Relaxed structures from a DFT study of O on As's site in GaAs (F-43m)

They can include metastable forms and reference structures, such as a clean host or a free molecule. Learned potentials proposed many of the starting structures, and made any amorphous part.

A periodic cell (As107Ga108O, net moment 1 μB), relaxed in HSE06:
216
Lattice="0 0 -17.0037 17.0042 0 0 0 -17.0043 0" pbc="T T T"
Ga 11.34 -16.999 -16.999
Ga 2.819 -14.188 -16.996
Ga 14.157 -14.151 -16.983
Ga 0.001 -11.334 -16.999
Ga 11.327 -11.321 -16.999
Ga 14.194 -2.813 -16.996
As 1.417 -4.15 -15.69
As 4.155 -1.411 -15.691
As 1.392 -15.571 -15.573
As 7.08 -15.588 -15.588
As 12.743 -15.575 -15.575
As 4.246 -12.761 -15.592
As 9.91 -12.745 -15.586
As 15.581 -12.737 -15.575
As 1.418 -9.914 -15.586
As 7.078 -9.913 -15.59
As 12.751 -9.904 -15.586
As 4.245 -7.071 -15.595
As 9.919 -7.073 -15.59
As 15.594 -7.074 -15.588
As 7.077 -4.239 -15.596
As 12.767 -4.24 -15.592
As 9.92 -1.413 -15.586
As 15.577 -1.386 -15.573
Ga 2.819 -16.996 -14.19
Ga 14.158 -16.984 -14.151
Ga 5.665 -14.17 -14.17
Ga 11.325 -14.161 -14.16
Ga 16.989 -14.152 -14.151
Ga 2.832 -11.338 -14.173
Ga 8.495 -11.328 -14.167
Ga 14.166 -11.319 -14.16
Ga 0.005 -8.491 -14.17
Ga 5.662 -8.492 -14.173
Ga 11.334 -8.489 -14.167
Ga 8.498 -5.656 -14.173
Ga 14.176 -5.659 -14.17
Ga 2.828 -5.601 -14.233
Ga 5.607 -2.822 -14.233
Ga 11.344 -2.826 -14.173
Ga 17.001 -2.813 -14.19
Ga 8.497 0.001 -14.17
As 4.245 -15.592 -12.763
As 7.08 -12.75 -12.751
As 4.248 -9.916 -12.758
As 9.918 -9.912 -12.752
As 7.085 -7.079 -12.758
As 12.756 -7.074 -12.751
As 1.425 -7.044 -12.788
As 4.241 -4.235 -12.768
As 9.922 -4.242 -12.758
As 15.598 -4.24 -12.763
As 1.414 -1.408 -12.759
As 7.05 -1.419 -12.788
As 9.91 -15.586 -12.745
As 15.58 -15.574 -12.737
As 1.415 -12.739 -12.741
As 12.75 -12.745 -12.745
As 15.591 -9.904 -12.745
As 12.745 -1.409 -12.741
Ga 2.831 -8.485 -11.354
Ga 8.491 -2.825 -11.354
Ga 0 -16.999 -11.334
Ga 11.328 -17 -11.321
Ga 2.832 -14.173 -11.339
Ga 8.495 -14.167 -11.328
Ga 14.166 -14.16 -11.318
Ga 0.001 -11.322 -11.321
Ga 5.663 -11.333 -11.333
Ga 11.335 -11.329 -11.329
Ga 8.502 -8.496 -11.335
Ga 14.173 -8.489 -11.328
Ga 0.004 -5.658 -11.342
Ga 5.665 -5.659 -11.349
Ga 11.339 -5.657 -11.333
Ga 2.829 -2.824 -11.34
Ga 14.179 -2.826 -11.339
Ga 5.664 0.002 -11.342
As 1.419 -15.586 -9.915
As 7.078 -15.59 -9.914
As 12.751 -15.585 -9.904
As 4.248 -12.758 -9.917
As 9.918 -12.751 -9.913
As 15.591 -12.745 -9.904
As 1.425 -9.907 -9.909
As 7.087 -9.919 -9.919
As 12.757 -9.912 -9.913
As 4.253 -7.083 -9.928
As 9.925 -7.081 -9.919
As 15.596 -7.072 -9.914
As 1.42 -4.245 -9.92
As 7.089 -4.248 -9.928
As 12.764 -4.242 -9.917
As 4.251 -1.414 -9.92
As 9.913 -1.419 -9.909
As 15.591 -1.413 -9.915
Ga 0.005 -14.17 -8.491
Ga 5.661 -14.173 -8.492
Ga 11.334 -14.167 -8.489
Ga 2.831 -11.354 -8.486
Ga 8.502 -11.335 -8.496
Ga 14.173 -11.328 -8.489
Ga 0.006 -8.49 -8.49
Ga 5.669 -8.504 -8.505
Ga 11.341 -8.496 -8.496
Ga 2.837 -5.67 -8.51
Ga 8.51 -5.663 -8.505
Ga 14.179 -5.655 -8.492
Ga 0.01 -2.827 -8.498
Ga 5.676 -2.831 -8.51
Ga 11.36 -2.825 -8.486
Ga 2.833 -0.004 -8.498
Ga 8.496 0 -8.49
Ga 14.176 0.001 -8.491
As 4.244 -15.595 -7.071
As 9.918 -15.59 -7.073
As 15.594 -15.588 -7.075
As 7.085 -12.757 -7.08
As 12.756 -12.75 -7.075
As 4.254 -9.928 -7.084
As 9.925 -9.919 -7.081
As 15.595 -9.913 -7.073
As 1.424 -7.07 -7.072
As 7.095 -7.09 -7.091
As 12.763 -7.079 -7.08
As 4.269 -4.263 -7.103
As 9.934 -4.248 -7.084
As 15.601 -4.238 -7.071
As 1.424 -1.418 -7.075
As 7.076 -1.418 -7.072
As 1.425 -12.786 -7.046
As 12.792 -1.42 -7.046
Ga 0.004 -17.002 -5.652
Ga 8.498 -14.173 -5.655
Ga 14.176 -14.17 -5.659
Ga 0.004 -11.342 -5.659
Ga 5.665 -11.348 -5.66
Ga 11.339 -11.333 -5.657
Ga 2.837 -8.51 -5.671
Ga 8.51 -8.504 -5.663
Ga 14.179 -8.492 -5.655
Ga 5.681 -5.675 -5.675
Ga 11.354 -5.659 -5.66
Ga 2.86 -2.854 -5.687
Ga 8.515 -2.831 -5.671
Ga 11.348 0.002 -5.659
Ga 2.828 -14.233 -5.601
Ga 0.008 -5.649 -5.648
Ga 14.238 -2.822 -5.601
Ga 5.655 -0.002 -5.648
As 4.269 -7.103 -4.264
As 7.109 -4.263 -4.264
As 7.076 -15.595 -4.239
As 12.768 -15.592 -4.241
As 4.241 -12.767 -4.236
As 9.922 -12.758 -4.243
As 15.598 -12.762 -4.241
As 1.42 -9.92 -4.247
As 7.089 -9.928 -4.248
As 12.763 -9.916 -4.243
As 9.934 -7.083 -4.248
As 15.601 -7.07 -4.239
As 1.456 -4.24 -4.24
As 12.773 -4.236 -4.236
As 4.245 -1.45 -4.24
As 9.925 -1.414 -4.247
As 1.42 -15.69 -4.15
As 15.696 -1.414 -4.15
Ga 2.861 -5.688 -2.854
Ga 5.694 -2.855 -2.854
Ga 14.195 -16.996 -2.814
Ga 5.606 -14.233 -2.822
Ga 11.345 -14.173 -2.826
Ga 17.002 -14.19 -2.814
Ga 8.492 -11.354 -2.825
Ga 2.83 -11.34 -2.824
Ga 14.179 -11.339 -2.826
Ga 0.01 -8.498 -2.827
Ga 5.676 -8.51 -2.832
Ga 11.36 -8.486 -2.825
Ga 8.516 -5.67 -2.832
Ga 14.239 -5.601 -2.822
Ga 11.346 -2.824 -2.824
Ga 8.504 -0.004 -2.827
Ga 0.289 -2.709 -2.706
Ga 2.714 -0.283 -2.706
O 1.773 -1.767 -1.761
As 4.248 -4.242 -1.451
As 4.155 -15.689 -1.412
As 9.92 -15.586 -1.413
As 15.576 -15.571 -1.387
As 1.414 -12.758 -1.41
As 7.051 -12.787 -1.42
As 12.745 -12.739 -1.41
As 4.252 -9.92 -1.415
As 9.913 -9.907 -1.419
As 15.592 -9.914 -1.413
As 1.424 -7.075 -1.419
As 7.077 -7.071 -1.42
As 12.792 -7.045 -1.42
As 9.926 -4.246 -1.415
As 15.695 -4.149 -1.412
As 7.08 -1.418 -1.419
As 12.763 -1.408 -1.41
Ga 2.717 -2.711 -0.281
Ga 5.66 -17.002 0.001
Ga 8.497 -14.17 0
Ga 5.665 -11.342 0.001
Ga 2.833 -8.498 -0.004
Ga 8.496 -8.49 0
Ga 14.176 -8.491 0
Ga 0.003 -5.655 0.001
Ga 5.656 -5.65 -0.003
Ga 11.348 -5.659 0.001
Ga 8.504 -2.827 -0.004
Ga 0.016 -0.009 -0.011
